Computed values

Q: What does r2SCAN with semicore states give for a Ga atom (bonded to 6 O at 1.85 to 2.31 Å) in amorphous InGaZnO4 of low density (5.53 g/cm³) (defect-free, quenched sample 7) (remark: such values missed their lab check; a learned potential made the glass; the sign means little, as η is near 1)?
A: The quadrupole interaction constant C_Q of the ⁷¹Ga nucleus is 32.9 MHz.